Computed values

[DFT-LDA] MnNiCl2Br2 [C2/m]: formation energy = -0.97 eV/atom
[rigid-ion Morse (force field)] ZrGeTi2O8 [No. 143], at 8 GPa: V/N = 19.2 Å³ per atom
[DFT (PBE)] HfZrS3O [No. 74], Imm2 order with 36% unlike pairs: configurational energy (Amm2 ordering taken as zero) = 26.79 meV per atom
[DFT (PBEsol)] Ta3Nb4VC4 [P3m1]: V/N = 13.4 Å³ per atom
[PET-OMat-S (machine-learned potential)] ordered Hf0.25Ti0.75O2 [No. 8], +1.2% shear strain between [001] and [010]: ΔE vs. the undeformed cell = 0.296 meV per atom, shear stress = 0.606 GPa
[MACE-MPA-0 (machine-learned potential)] L21-TiNi2Al: formation energy = -0.62 eV/atom
[DFT (PBEsol)] CdMnS2 [No. 156], on the lattice of CdZnS2: computed bandgap = 0.18 eV [lab value: unstrained Mn0.5Cd0.5S (alloy): optical gap 2.24 eV (powder, direct-gap plot, (αhν)^2, diffuse reflectance Tauc plot)]
[MACE-MPA-0 (machine-learned potential)] YAg2 [No. 139]: softest optical mode frequency at q = 0 (negative if unstable) = 95.50 1/cm
[DFT (PBE)] WN (tungsten mononitride) [No. 194], -1.5% biaxial strain in the (0001) plane: mean density of states in a window of roughly ±0.2 eV centred on E_F = 0.319 states/eV per atom, ΔE vs. the undeformed cell = 11.94 meV per atom, average in-plane stress (tensile positive) = -12.51 GPa
[SCAN] Hf4Ni7Ge6 [Im-3m]: mean density of states in a window of roughly ±0.4 eV centred on E_F = 0.724 states/eV per atom
[DFT (PBEsol)] Ba2FeWO6 double perovskite [No. 225], +2% biaxial strain in the (001) plane, other dimensions held: total magnetic moment per atom = 0.40 μ_B/atom
[PBE0] ordered Si0.125Ge0.875 [No. 25], +2% biaxial strain in the (100) plane, other dimensions held (remark: doubtful: the run may have ended in a false, metastable or unconverged electronic or spin state): computed minimum vertical band gap = 0.498 eV